Simulation summary

According to r²SCAN ΔSCF on r²SCAN+rVV10 geometries, a C atom (bonded to 3 H and Si; one of 6 alike) of intact adsorbed SiMe3(NHSiMe3) on F/a-HfO2 at 6.7 F atoms nm⁻² (at a coverage of 0.84/nm²) (remark: its lab check passed, but had no case like this; one small patch, and a learned potential made the glass; the surface is metastable, as it has a lower form) has a BE(C 1s) relative to E_vac of the surface prior to adsorption (single-line experimental calibration) of 289.82 eV. According to PBEsol ΔSCF on r²SCAN+rVV10 geometries, a C atom (bonded to H, 2 C and Hf; one of 5 alike) of intact adsorbed HfCp(NMe2)3 on clean (110) surface of InP (at a coverage of 0.68/nm²) (remark: its lab check passed, but had no case like this) has a BE(C 1s) relative to E_vac of the surface prior to adsorption (single-line experimental calibration) of 290.15 eV. At the r²SCAN ΔSCF on r²SCAN+rVV10 geometries level, a C atom (in C4FeO4; bonded to O and Fe; one of 4 alike) of the adsorbed product of the step Fe(CO)5 → Fe(CO)4* + CO on β-Si3N4(0001) (6.0 NH2/nm², 6.0 NH/nm²) (at a coverage of 0.67/nm²) (remark: its lab check passed, but had no case like this; the product may have lower forms; less sure, as electrons probably drifted into a level that the hole pulls down) shows a BE(C 1s) relative to E_vac of the surface prior to adsorption (single-line experimental calibration) of 290.78 eV. According to PBEsol ΔSCF on r²SCAN+rVV10 geometries, a C atom (in C4H10AlO3; bonded to 3 H and C) of the adsorbed product of the step O-AlEt2* + O3 → O-AlEt(CH2CH2-OOOH)* (earlier: AlEt3 monomer binds at O-H and loses Et as C2H6) on hydroxylated α-Al2O3(0001) surface with 15.3 bridging OH groups per nm² (at a coverage of 0.73/nm²) (remark: its lab check passed, but had no case like this; the product may have lower forms) has a BE(C 1s) relative to E_vac of the surface prior to adsorption (single-line experimental calibration) of 288.59 eV. According to r²SCAN ΔSCF on r²SCAN+rVV10 geometries, a C atom (in C4H10AlO; bonded to H, O and 2 C) of reacted AlMe2(OiPr) (split into C4H10AlO (on Cu and O) and CH3 (on O)) on clean (111) surface of Cu2O (at a coverage of 0.81/nm²) (remark: its lab check passed, but had no case like this; another termination may be more stable; the surface is metastable, as it has a lower form; includes a rearrangement of the slab; other products may be lower) has a BE(C 1s) relative to E_vac of the surface prior to adsorption (single-line experimental calibration) of 291.82 eV. According to r²SCAN ΔSCF on r²SCAN+rVV10 geometries, a C atom (in C13H17O4Zr; bonded to H, 2 C and Zr; C-C 1.41 to 1.42 Å, C-Zr 2.52 Å; one of 4 alike) of the adsorbed product of the step O-Zr(MeCp)2(OMe)* + O3 → O-Zr(MeCp)(OMe)(MeCpO3)* (earlier: Zr(MeCp)2Me(OMe) binds at O-H and loses Me as CH4) on α-cristobalite SiO2(101) with 4.9 single silanols per nm² (coverage 0.61 per nm²) (remark: its lab check passed, but had no case like this; the product may have lower forms) has a BE(C 1s) relative to E_vac of the surface prior to adsorption (single-line experimental calibration) of 290.56 eV. According to PBEsol ΔSCF on r²SCAN+rVV10 geometries, a C atom (in CH3; bonded to 3 H, and to Zn of the surface) of the adsorbed product of the step InMe3 → InMe2* + Me* on bare w-ZnO(10-10) (at a coverage of 0.75/nm²) (remark: its lab check passed, but had no case like this; the product may have lower forms) has a BE(C 1s) relative to E_vac of the surface prior to adsorption (single-line experimental calibration) of 288.00 eV. At the RPBE ΔSCF on r²SCAN+rVV10 geometries level, a C atom (bonded to 3 H and O; one of 4 alike) of intact adsorbed Ti(OMe)4 on (111)-oriented CoSi2 with a bare surface ending in the atomic planes Si, Co, Si (at a coverage of 0.91/nm²) (remark: its lab check passed, but had no case like this) shows a C 1s binding energy (referenced to the Fermi level, calibrated to one measured line) of 286.51 eV. According to PBEsol ΔSCF on HSE06 geometries, an added C atom (bonded to 1 H at 1.14 Å and 3 Si at 1.93 to 1.95 Å; 2.7 Å into the Si0.75Ge0.25 from the Si0.75Ge0.25/SiO2 interface at the channel's upper face) at C on Si's site with added H (charge -1; 3.0 Å into the Si0.75Ge0.25 from the Si0.75Ge0.25/SiO2 interface at the channel's upper face) in a stack of HfO2/SiO2/strained-Si0.75Ge0.25(001) stack (Si in-plane lattice parameter) (remark: atoms' shifts narrowly missed their lab check; one small model of the interface; the alloy is an ordered stand-in) has a carbon 1s core-electron binding energy (ref. Si0.75Ge0.25 VBM, single-line experimental calibration) of 283.47 eV. According to RPBE ΔSCF on r²SCAN+rVV10 geometries, a C atom (in C8H13Pt; bonded to 3 H and C) of the adsorbed product of the step Pt(MeCp)Me3 → Pt(MeCp)Me2* + Me* on pristine copper (111) substrate (at a coverage of 1.14/nm²) (remark: its lab check passed, but had no case like this; the product may have lower forms; the hole is probably overscreened in this small cell; a charge-transfer final state, so the main line may lie higher) has a C 1s binding energy (referenced to the Fermi level, calibrated to one measured line) of 285.61 eV. At the HSE06 ΔSCF on r²SCAN+rVV10 geometries level, a C atom (in a molecule with no bond to the surface; bonded to 3 H and C; one of 2 alike) of intact adsorbed Ru(EtCp)2 on bare MgO(100) (coverage 0.71 per nm²) (remark: its lab check passed, but had no case like this) shows a BE(C 1s) relative to E_vac of the surface prior to adsorption (single-line experimental calibration) of 289.51 eV. At the r²SCAN ΔSCF on r²SCAN+rVV10 geometries level, a C atom (in C2H5S; bonded to 2 H, C and S) of reacted EtSH (split into C2H5S (on Zr) and H (on O)) on pristine (001) facet of m-ZrO2 (at a coverage of 0.93/nm²) (remark: its lab check passed, but had no case like this; the surface is metastable, as it has a lower form; other products may be lower) shows a BE(C 1s) relative to E_vac of the surface prior to adsorption (single-line experimental calibration) of 290.30 eV. According to PBEsol ΔSCF on r²SCAN+rVV10 geometries, a C atom (in C2H5Zn; bonded to 3 H and C) of the adsorbed product of the step ZnEt2 → ZnEt* + Et* on pristine palladium (111) substrate (at a coverage of 0.95/nm²) (remark: its lab check passed, but had no case like this; the product may have lower forms) has a C 1s binding energy (referenced to the Fermi level, calibrated to one measured line) of 283.87 eV. According to PBEsol ΔSCF on r²SCAN+rVV10 geometries, a C atom (in C6H5CoO; bonded to O and Co, and to Pt of the surface) of the adsorbed product of the step CoCp(CO)2 → Co(C5H5)(CO)* + CO* on pristine platinum (111) substrate (at a coverage of 0.94/nm²) (remark: its lab check passed, but had no case like this; not fully relaxed in its magnetic state; the product may have lower forms) has a C 1s binding energy (referenced to the Fermi level, calibrated to one measured line) of 285.82 eV. According to HSE06 ΔSCF on r²SCAN+rVV10 geometries, a C atom (in C6H16HfN2; bonded to 3 H and N; one of 2 alike) of the adsorbed product of the step O-H* + O-Hf(NEtMe)3* → (O)2Hf(NEtMe)2* + HNEtMe (earlier: Hf(NEtMe)4 binds at O-H and loses NEtMe as HNEtMe) on amorphous InGaZnO4 surface with OH at an areal density of 6.9 nm⁻² (at a coverage of 0.86/nm²) (remark: its lab check passed, but had no case like this; one small patch, and a learned potential made the glass; the surface is metastable, as it has a lower form; the product may have lower forms) has a BE(C 1s) relative to E_vac of the surface prior to adsorption (single-line experimental calibration) of 290.90 eV. At the PBEsol ΔSCF on r²SCAN+rVV10 geometries level, a C atom (in C2H6N; bonded to 3 H and N; one of 2 alike) of reacted Ta(NMe2)5 (split into C8H24FN4Ta (with F from the slab, with no bond to the surface) and C2H6N (on Si)) on Si(100)-(2×1) with two F atoms per dimer, one at each end (at a coverage of 0.85/nm²) (remark: its lab check passed, but had no case like this; other products may be lower) shows a BE(C 1s) relative to E_vac of the surface prior to adsorption (single-line experimental calibration) of 291.09 eV. At the RPBE ΔSCF on r²SCAN+rVV10 geometries level, a C atom (bonded to 3 C and Hf) of intact adsorbed Hf(MeCp)2Me(OMe) on bare Ru(0001) (coverage 0.63 per nm²) (remark: its lab check passed, but had no case like this; partly dissociated, with a bond stretched by over 18%; at best metastable, as a reacted form is lower) shows a C 1s binding energy (referenced to the Fermi level, calibrated to one measured line) of 284.75 eV. At the r²SCAN ΔSCF on r²SCAN+rVV10 geometries level, a C atom (bonded to H, 2 C and O) of intact adsorbed iPrOH on pristine tantalum (110) substrate (at a coverage of 0.81/nm²) (remark: at best metastable, as a reacted form is lower) shows a C 1s binding energy (referenced to the Fermi level, calibrated to one measured line) of 286.68 eV. At the r²SCAN ΔSCF on r²SCAN+rVV10 geometries level, a C atom (bonded to 3 H and C; C-C 1.49 Å) of intact adsorbed acetylacetone (enol) on fluorine-terminated anatase TiO2(101) with 5.2 terminal and 5.2 bridging F atoms per square nanometre (at a coverage of 0.86/nm²) (remark: its lab check passed, but had no case like this; a bond of the surface opens) shows a BE(C 1s) relative to E_vac of the surface prior to adsorption (single-line experimental calibration) of 291.56 eV. At the PBEsol ΔSCF on r²SCAN+rVV10 geometries level, a C atom (bonded to H, 2 C and Mo, and to W of the surface; C-C 1.43 Å, C-Mo 2.26 Å, C-surface W 2.45 Å) of intact adsorbed Mo(C6H6)2 on bare W(110) (coverage 0.88 per nm²) (remark: its lab check passed, but had no case like this; partly dissociated, with a bond stretched by over 18%) shows a C 1s binding energy (referenced to the Fermi level, calibrated to one measured line) of 284.97 eV. According to PBEsol ΔSCF on r²SCAN+rVV10 geometries, a C atom (bonded to 3 C) of intact adsorbed (1,5-cyclooctadiene)(ethylcyclopentadienyl)iridium on pristine iridium (111) substrate (at a coverage of 0.63/nm²) (remark: its lab check passed, but had no case like this; partly dissociated, with a bond stretched by over 18%; a charge-transfer final state, so the main line may lie higher) has a C 1s binding energy (referenced to the Fermi level, calibrated to one measured line) of 283.46 eV. According to r²SCAN ΔSCF on r²SCAN+rVV10 geometries, a C atom (bonded to 3 H and N; 2.3 Å above the adsorbate-free surface's top heavy atom) of intact adsorbed HfCp(NMe2)3 on bare β-Ga2O3(010) (coverage 0.73 per nm²) (remark: its lab check passed, but had no case like this; the surface is metastable, as it has a lower form; partly dissociated, with a bond stretched by over 18%; a bond of the surface opens) has a BE(C 1s) relative to E_vac of the surface prior to adsorption (single-line experimental calibration) of 290.50 eV. At the PBEsol ΔSCF on r²SCAN+rVV10 geometries level, a C atom (in C2H6Al; bonded to 3 H and Al; one of 2 alike) of the adsorbed product of the step AlMe3 → AlMe2* + Me* on pristine aluminum (111) substrate (at a coverage of 0.91/nm²) (remark: its lab check passed, but had no case like this; the product may have lower forms) shows a C 1s binding energy (referenced to the Fermi level, calibrated to one measured line) of 283.44 eV. At the HSE06 ΔSCF on r²SCAN+rVV10 geometries level, a C atom (in C4H10AlO; bonded to 3 H and C; one of 2 alike) of the adsorbed product of the step Si-H* + AlMe2(OiPr) → Si-AlMe(OiPr)* + CH4 on H:Si0.5Ge0.5(100)-(2×1) with both atoms of every dimer singly H-terminated (at a coverage of 0.82/nm²) (remark: its lab check passed, but had no case like this; one random arrangement of the alloy; the product may have lower forms) shows a BE(C 1s) relative to E_vac of the surface prior to adsorption (single-line experimental calibration) of 289.27 eV. According to RPBE ΔSCF on r²SCAN+rVV10 geometries, a C atom (bonded to 3 H and C; one of 4 alike) of intact adsorbed Zr(NEtMe)4 on distorted cubic TaN(100) without adsorbates (at a coverage of 0.65/nm²) (remark: its lab check passed, but had no case like this; the thin slab distorts; the surface is metastable, as it has a lower form; the slab is probably too thin, so it may be 0.4 eV off; the hole is probably overscreened in this small cell; a charge-transfer final state, so the main line may lie higher) has a C 1s binding energy (referenced to the Fermi level, calibrated to one measured line) of 286.27 eV. According to r²SCAN ΔSCF on r²SCAN+rVV10 geometries, a C atom (bonded to H and 2 C, and to Rh of the surface; one of 4 alike) of intact adsorbed CpH on pristine rhodium (111) substrate (at a coverage of 1.01/nm²) (remark: its lab check passed, but had no case like this) has a C 1s binding energy (referenced to the Fermi level, calibrated to one measured line) of 283.70 eV. At the r²SCAN ΔSCF on r²SCAN+rVV10 geometries level, a C atom (bonded to O and Cr, and to 3 Mo of the surface; one of 3 alike) of intact adsorbed Cr(CO)6 on bare Mo(110) (coverage 0.89 per nm²) (remark: its lab check passed, but had no case like this) shows a C 1s binding energy (referenced to the Fermi level, calibrated to one measured line) of 284.55 eV.